Computed values

According to BEEF-vdW, H1 S2 Sb1 [No. 12] has a volume of 24.1 Å³/atom.
According to r2SCAN+SOC, Al7 Ba2 Si1 [No. 115] has a volume of 23.3 Å³/atom.